Computed values

the first transition state in the aqueous cleavage of the Si-Si bond of SiH-Si at a corner of a ten-atom cage cut from silicon and capped with H, as on a (111) face (a cluster model of silicon) by OH⁻ with N(CH3)4⁺, 3 further explicit waters, etchant at 1 mol/L, its parts already together, associative path; at this point: Si-O forms by ωB97M-V/SMD//B3LYP-D4 => Si-Si Wiberg bond order (bond to the leaving group) 0.90, intrinsic atomic orbital charge on the central Si 0.17 e, intrinsic atomic orbital charge on the leaving Si 0.15 e, Si-O Wiberg bond order (forming bond) 0.11
elementary step SiH3N(CH3)2* → N(CH3)2* + SiH3* over the Si termination of Mo3Si(110) in the presence of preadsorbed iodine (5.9 atoms/nm²), A = 1.35 nm² by rev-vdW-DF2 (remark: this method missed its lab check on clean surfaces' barriers; the layer rearranges into a higher form than its reference, and a lower one may exist) => activation barrier from the adsorbed reactant 2.22 eV, energy of the transition state relative to the gas-phase reactant 1.84 eV
S diffusion along the coincidence interface of Mo(110) with Ti-terminated TiN(111), matched at 14:13 surface cells, rotated by 0.8°, TiN strained by 0.2% and -2.7% by DFT (PBEsol) (remark: the same calculation in r2SCAN missed its lab check; an idealized interface) => activation energy including any defect formation (along [-111]) 2.48 eV, activation energy including any defect formation (along [1-12]) 2.48 eV, activation energy in the easiest direction minus the bulk's -0.64 eV, activation energy in the easiest direction minus the bulk's, plus the segregation energy -1.82 eV
anatase (titania), Cr on the Ti site (Cr_Ti), total magnetic moment 1 μB for q = +1 and 2 μB for q = 0 by HSE06 hybrid DFT (remark: such energies were too low in their lab check) => vertical emission energy if radiative (electron capture at charge +1) 1.13 eV, vertical photoionization energy (electron release from charge 0) 3.50 eV
vacancy-compensated Y-doped Pca2₁ HfO2, Y on 6.25% of cation sites and vacancies on 1.56% of O sites, (001) film, -3% biaxial strain, Hf30Y2O63 SQS cell, homogeneous polarization switching with polar and spacer layers interchanged by r2SCAN+rVV10 => mean travel of the anions relative to the cations 0.576 Å, effective charge of an anion over its travel -2.05 e
4H-SiC(0001), with one OH on each top Si atom, band of the Si-O stretch of OH bonded to Si (the higher in wavenumber of 2 such; one mode per cell) at the reacting site after the step O-H* + Hf(NMe2)4 → O-Hf(NMe2)3* + HNMe2, 1.0 nm² cell by rev-vdW-DF2 (remark: an idealized termination; the product may have lower forms) => mean length of the stretching bonds 1.645 Å
clean β-Ga2O3(010) surface, W atom (in F5W; bonded to 5 F, and to 2 O of the surface) of reacted WF6 (split into F5W (on Ga and O) and F (on Ga)), adsorbed at an areal density of 0.73/nm² by r2SCAN+rVV10 (remark: the surface is metastable, as it has a lower form; other products may be lower) => shortest bond length W-F 1.83 Å, longest bond length W-F 2.28 Å, shortest bond length W-O (to the surface) 1.81 Å, longest bond length W-O (to the surface) 1.97 Å, height above the adsorbate-free surface's top heavy atom 1.6 Å
c-boron nitride, La on the B site (La_B), charge state +2 by r2SCAN meta-GGA => on-site force constant of La (softest direction) 31.4 eV/Å², on-site force constant of La (intermediate direction) 31.4 eV/Å², on-site force constant of La (stiffest direction) 64.3 eV/Å²
clean NiSi(010) (Pnma setting, b the shortest axis), Cl atom (bonded to P, and to Ni of the surface; one of 2 alike) of intact adsorbed PCl3, adsorbed at an areal density of 0.89/nm² by PBEsol ΔSCF on r2SCAN+rVV10 geometries (remark: not checked against measurements; the thin slab distorts; the surface is metastable, as it has a lower form; at best metastable, as a reacted form is lower) => core-level Cl 2p3/2 binding-energy shift (relative to Cl bonded to P in gaseous PCl3, after adding the adsorbate-free surface's work function) -3.22 eV
dissociation of adsorbed SiH3CH3 into SiH2CH3* and H* on the Co/Si-terminated (100) surface of CoSi at an EtCp precoverage of 1.9 nm⁻², A = 1.56 nm² by optB88-vdW//rev-vdW-DF2 (remark: the same calculation in rev-vdW-DF2 missed its lab check on clean surfaces' barriers) => reverse activation barrier from the separately adsorbed products 0.45 eV, energy of the transition state relative to the gas-phase reactant -0.95 eV
Cu(100) (clean surface), C atom (bonded to 3 H and C; one of 2 alike) of intact adsorbed Ru(EtCp)2, adsorbed at an areal density of 0.99/nm² by PBEsol ΔSCF on r2SCAN+rVV10 geometries (remark: not checked against measurements; partly dissociated, with a bond stretched by over 18%) => core-level C 1s binding-energy shift (relative to C bonded to 3 H and C in gaseous Ru(EtCp)2, after adding the adsorbate-free surface's work function) -0.52 eV
amorphous In-Ga-Zn oxide (In:Ga:Zn = 3:1:2), O atom (neighbours Ga at 1.85 Å (which has 4 O), In at 2.13 Å (3 O), In at 2.14 Å (5 O); 3.47 Å from the defect) at an O vacancy holding one H (charge 0; as H on metal; the missing O was bonded to 2 In and 1 Ga; nearest metals Ga at 1.8 Å, In at 2.4 Å, In at 2.5 Å, Ga at 3.1 Å and Zn at 3.2 Å) by HSE06 on r2SCAN geometries (remark: not checked against measurements; a learned potential made the glass; it may ionize in a larger cell; this form is never the stable one in HSE06) => isotropic ¹⁷O hyperfine coupling -107 MHz, principal ¹⁷O hyperfine value (smallest in size) -97.0 MHz, principal ¹⁷O hyperfine value (middle in size) -98.0 MHz, principal ¹⁷O hyperfine value (largest in size) -126 MHz
Ta2AlC (P63/mmc), Mg migration by the interstitial mechanism by r2SCAN meta-GGA => magnetic moment of Mg (in the lowest state) 0 μB, relaxation volume (in the lowest state) 15.7 Å³, shortest Mg-Al distance (in the lowest state) 2.82 Å, shortest Mg-Ta distance (in the lowest state) 2.89 Å
α-aluminium oxide, F-H pair (F_O–H_i), total magnetic moment 0 μB for q = +2 and 1 μB for q = +1, metastable configuration at q = +2 by DD-r2SCAN (remark: one charge is never the lowest (negative U); the pair isn't bound at some charges) => transition level above valence band (+2/+1) 6.74 eV, transition level below conduction band (+2/+1) 3.41 eV
bcc Mo Σ13 (510)[001] symmetric tilt grain boundary containing Hf, 0.76 nm² per solute atom by r2SCAN meta-GGA (remark: this method missed its lab check) => segregation energy from a substitutional site in bulk Mo (negative if bound) (most stable site) -1.05 eV
gas-phase IrH3F3···AlH3 adduct formed prior to ligand exchange to IrH4F2 and AlH2F, spin quartet by ωB97M-V//ωB97X-D3(BJ) (remark: not checked against measurements; a species has a lower, rearranged form; strong spin-orbit coupling is left out; a species is a high-lying quartet, not what would really form) => enthalpy at 298 K relative to the separated reactants -282.4 kJ/mol